Calculated properties

Task: estimate the HSE06 on r²SCAN+rVV10 geometries result for HfO2 in the centrosymmetric, antipolar orthorhombic Pbca structure (pinned to the (011) surface mesh of the polar phase at +1% biaxial strain, own lowest-energy film orientation) (remark: not checked against measurements).
Answer: film energy relative to the polar orthorhombic phase (Pca2_1) film -8.2 meV per formula unit